DFT results

phonons alone in r²SCAN, at 300 K predicts that orthorhombic Ga1 Hf4 N2 (Cmcm) has a mean free path of conduction electrons at 300 K with the r2SCAN meta-GGA of 5.8 nm.
DFT-r2SCAN gives the (010) surface plane of monoclinic Bi5 Na1 O18 Ta4 (Cm) an E_surf of 0.85 J m-2.
Meep, on r²SCAN with the gap of HSE06 gives monoclinic Au1 Bi1 O2 (P2_1/m) a flat-lens zone efficiency η under 633 nm illumination of 71.2 %.
r²SCAN+rVV10 predicts that hexagonal Pr2O3 has a mass density of 6.94 g/cm^3 and an energy above the convex hull of competing phases of -450 meV atom⁻¹. Experimentally, Pr2O3 (P-3m1) has a density of 6.88 g/cm³ (trigonal).